Relaxed structures from a DFT study of interstitial F at the coincidence interface of RuAl(110) with Ti-terminated TiN(111)

They can include metastable forms and reference structures, such as a clean host or a free molecule. Learned potentials proposed many of the starting structures, and made any amorphous part.

A slab (Al78FN63Ru78Ti84, net moment 16 μB), relaxed in r2SCAN with the first 68 atoms held:
304
Lattice="-2.9827 8.4365 0 -17.8964 -4.2182 0 0 0 33.09" pbc="T T F"
N -14.542 -3.151 12.512
N -12.57 -0.913 12.497
N -15.535 -0.338 12.491
N -18.515 0.248 12.505
N -10.617 1.309 12.548
N -13.598 1.882 12.526
N -16.556 2.457 12.535
N -11.647 4.104 12.512
N -14.607 4.693 12.485
N -3.623 5.074 12.537
N -17.485 -2.55 12.551
N -9.612 -1.518 12.564
N -4.587 0.071 12.612
N -7.617 0.705 12.587
N -2.596 2.283 12.603
N -5.631 2.909 12.602
N -19.497 3.048 12.554
N -8.658 3.514 12.564
N -6.622 5.694 12.595
N -9.627 6.313 12.62
N -4.571 7.875 12.579
Ti -11.995 2.434 13.645
Ti -12.896 -2.577 13.671
Ti -15.791 -1.997 13.681
Ti -18.78 -1.41 13.663
Ti -7.98 -0.923 13.706
Ti -10.929 -0.317 13.71
Ti -13.887 0.222 13.735
Ti -16.855 0.752 13.744
Ti -19.837 1.321 13.712
Ti -8.972 1.828 13.741
Ti -14.958 3.036 13.662
Ti -3.946 3.429 13.73
Ti -17.883 3.623 13.701
Ti -20.792 4.231 13.72
Ti -12.997 5.222 13.688
Ti -4.922 6.165 13.694
Ti -7.95 6.827 13.738
Ti -2.849 0.608 13.771
Ti -5.904 1.201 13.764
Ti -7.011 4.033 13.758
Ti -10.038 4.619 13.76
Ru -15.47 -3.628 15.797
Ru -12.335 0.42 15.821
Ru -9.36 0.365 15.821
Ru -15.378 0.53 15.838
Ru -18.414 0.641 15.845
Ru -15.34 4.634 15.788
Ru -6.486 0.363 15.936
Ru -0.652 0.641 15.897
Ru -12.19 4.625 15.875
Ru -6.302 4.822 15.922
Ru -3.452 4.836 15.864
Al -13.932 -1.593 16.047
Ru -3.638 0.549 16
Ru -9.165 4.659 15.965
Al -10.859 -1.746 16.077
Al -17.003 -1.483 16.068
Al -13.752 2.548 16.07
Al -10.732 2.527 16.069
Al -7.798 2.546 16.138
Al -16.845 2.63 16.089
Al -2.088 2.718 16.123
Al -19.919 2.755 16.115
Al -7.808 -1.767 16.24
Al -4.996 2.647 16.172
Al -4.99 6.977 16.248
Al -7.888 6.814 16.363
Ti -17.89 -4.203 6.531
Ti -12.9 -2.586 6.501
Ti -15.892 -1.992 6.508
Ti -18.881 -1.392 6.531
Ti -7.923 -0.964 6.541
Ti -10.908 -0.364 6.515
Ti -13.898 0.226 6.502
Ti -16.889 0.818 6.508
Ti -19.877 1.419 6.528
Ti -8.919 1.845 6.538
Ti -11.9 2.445 6.516
Ti -14.89 3.041 6.504
Ti -17.882 3.633 6.511
Ti -9.914 4.658 6.541
Ti -12.896 5.257 6.517
Ti -4.96 6.248 6.55
Ti -2.974 0.623 6.551
Ti -5.945 1.236 6.555
Ti -3.969 3.437 6.551
Ti -6.941 4.049 6.556
Ti -7.932 6.863 6.556
N -16.224 -3.674 7.629
N -11.242 -2.048 7.624
N -14.23 -1.455 7.616
N -17.218 -0.861 7.63
N -9.254 0.165 7.648
N -12.239 0.762 7.623
N -15.228 1.354 7.615
N -18.214 1.952 7.63
N -10.25 2.979 7.647
N -13.235 3.574 7.622
N -16.222 4.166 7.616
N -11.243 5.792 7.648
N -6.276 -0.438 7.675
N -1.311 1.149 7.657
N -4.291 1.76 7.677
N -7.271 2.373 7.672
N -2.307 3.96 7.654
N -5.289 4.572 7.675
N -8.266 5.185 7.672
N -3.3 6.775 7.656
N -6.281 7.387 7.677
Ti -14.565 -3.139 8.823
Ti -17.542 -2.546 8.846
Ti -9.59 -1.515 8.845
Ti -12.573 -0.921 8.824
Ti -15.559 -0.326 8.828
Ti -18.543 0.272 8.846
Ti -10.586 1.294 8.848
Ti -13.571 1.888 8.825
Ti -16.552 2.481 8.828
Ti -19.532 3.083 8.848
Ti -14.569 4.705 8.827
Ti -4.623 0.086 8.899
Ti -7.605 0.695 8.877
Ti -2.628 2.278 8.875
Ti -5.613 2.891 8.889
Ti -8.599 3.507 8.881
Ti -11.586 4.111 8.851
Ti -3.628 5.094 8.871
Ti -6.613 5.707 8.886
Ti -9.594 6.317 8.874
Ti -4.621 7.908 8.875
N -12.906 -2.599 10.072
N -15.878 -2.01 10.081
N -18.864 -1.41 10.103
N -7.937 -0.978 10.125
N -10.921 -0.377 10.089
N -13.901 0.212 10.071
N -2.961 0.61 10.137
N -16.877 0.803 10.078
N -5.95 1.226 10.148
N -19.859 1.403 10.101
N -8.936 1.835 10.119
N -11.922 2.432 10.083
N -14.906 3.019 10.069
N -3.962 3.416 10.127
N -17.876 3.614 10.081
N -6.954 4.036 10.137
N -20.852 4.217 10.106
N -9.935 4.65 10.119
N -12.913 5.249 10.086
N -4.951 6.236 10.129
N -7.938 6.85 10.146
Ti -16.206 -3.687 11.35
Ti -11.242 -2.051 11.326
Ti -14.215 -1.461 11.313
Ti -17.205 -0.879 11.325
Ti -12.261 0.762 11.334
Ti -15.223 1.345 11.343
Ti -10.28 2.971 11.347
Ti -13.266 3.564 11.31
Ti -16.226 4.158 11.315
Ti -6.28 -0.448 11.389
Ti -9.279 0.17 11.362
Ti -1.287 1.131 11.378
Ti -4.27 1.754 11.418
Ti -18.197 1.917 11.35
Ti -7.277 2.361 11.392
Ti -2.309 3.938 11.36
Ti -5.303 4.562 11.386
Ti -8.296 5.195 11.406
Ti -11.267 5.785 11.374
Ti -3.272 6.752 11.365
Ti -6.266 7.378 11.399
Al -16.9 -3.649 18.087
Ru -15.395 -1.577 18.088
Ru -12.379 -1.639 18.08
Ru -18.39 -1.535 18.134
Al -16.879 0.546 18.074
Al -13.862 0.485 18.061
Al -10.868 0.45 18.072
Ru -15.348 2.605 18.095
Ru -12.34 2.564 18.106
Ru -9.37 2.569 18.144
Ru -18.372 2.665 18.112
Al -16.866 4.733 18.051
Al -13.847 4.675 18.066
Al -1.974 4.786 18.099
Ru -9.387 -1.671 18.151
Al -7.919 0.465 18.153
Al -4.97 0.515 18.221
Al -1.991 0.57 18.172
Ru -6.417 2.607 18.186
Ru -3.46 2.656 18.174
Al -10.843 4.658 18.152
Al -7.857 4.7 18.211
Al -4.914 4.753 18.167
Ru -3.456 6.903 18.182
Ru -9.395 6.785 18.277
Ru -6.411 6.864 18.28
Al -16.867 -1.577 20.226
Al -13.879 -1.604 20.203
Al -10.901 -1.625 20.235
Ru -18.359 0.534 20.219
Ru -15.367 0.513 20.201
Ru -12.381 0.487 20.204
Ru -9.411 0.481 20.241
Ru -0.454 0.544 20.248
Al -16.858 2.627 20.214
Al -13.867 2.602 20.215
Al -10.884 2.592 20.247
Ru -18.355 4.743 20.202
Ru -15.368 4.716 20.201
Ru -12.386 4.697 20.23
Al -7.931 -1.625 20.313
Ru -6.435 0.496 20.287
Ru -3.443 0.528 20.292
Al -19.842 2.645 20.26
Al -7.913 2.601 20.289
Al -4.93 2.625 20.297
Al -1.954 2.642 20.272
Ru -9.397 4.701 20.284
Ru -6.406 4.728 20.292
Ru -3.433 4.751 20.257
Al -4.912 6.858 20.334
Al -7.909 6.832 20.361
Al -16.849 -3.697 22.348
Ru -15.37 -1.594 22.333
Ru -12.393 -1.615 22.339
Al -16.857 0.518 22.319
Al -13.877 0.506 22.317
Al -10.904 0.497 22.339
Ru -18.351 2.626 22.348
Ru -15.368 2.624 22.331
Ru -12.385 2.608 22.345
Al -16.865 4.727 22.328
Al -13.88 4.718 22.34
Ru -18.346 -1.588 22.362
Ru -9.415 -1.611 22.375
Al -7.924 0.502 22.372
Al -4.936 0.508 22.39
Al -1.938 0.521 22.375
Ru -9.41 2.612 22.382
Ru -6.421 2.618 22.402
Ru -3.439 2.624 22.394
Al -10.91 4.717 22.37
Al -7.911 4.725 22.389
Al -4.917 4.736 22.384
Al -1.944 4.735 22.352
Ru -9.414 6.828 22.417
Ru -6.414 6.842 22.426
Ru -3.424 6.85 22.397
Al -13.891 -1.594 24.428
Al -10.896 -1.6 24.444
Ru -18.349 0.507 24.437
Ru -15.374 0.518 24.426
Ru -12.389 0.501 24.436
Al -16.87 2.618 24.426
Al -13.872 2.613 24.427
Al -16.849 -1.598 24.455
Al -7.931 -1.603 24.496
Ru -9.412 0.513 24.455
Ru -6.43 0.508 24.48
Ru -3.436 0.513 24.478
Ru -0.443 0.518 24.463
Al -19.828 2.624 24.479
Al -10.91 2.618 24.47
Al -7.916 2.621 24.492
Al -4.929 2.62 24.501
Al -1.942 2.619 24.476
Ru -18.344 4.734 24.453
Ru -15.375 4.726 24.481
Ru -12.4 4.721 24.466
Ru -9.415 4.723 24.476
Ru -6.418 4.729 24.482
Ru -3.428 4.731 24.471
Al -7.918 6.836 24.513
Al -4.917 6.841 24.508
Ru -15.35 -1.609 26.543
Ru -12.388 -1.511 26.499
Al -16.875 0.472 26.516
Al -13.884 0.51 26.504
Al -10.89 0.548 26.528
Ru -15.381 2.532 26.49
Ru -12.418 2.63 26.55
Al -1.927 4.729 26.545
Al -16.841 -3.715 26.557
Ru -18.349 -1.615 26.559
Ru -9.444 -1.603 26.565
Al -7.931 0.511 26.556
Al -4.933 0.51 26.564
Al -1.939 0.498 26.556
Ru -18.318 2.623 26.55
Ru -9.411 2.637 26.573
Ru -6.428 2.621 26.588
Ru -3.425 2.618 26.581
Al -16.844 4.731 26.581
Al -13.905 4.727 26.585
Al -10.918 4.737 26.567
Al -7.915 4.739 26.562
Al -4.919 4.729 26.563
Ru -9.419 6.839 26.59
Ru -6.418 6.838 26.593
Ru -3.419 6.837 26.582
F -15.375 4.73 27.89
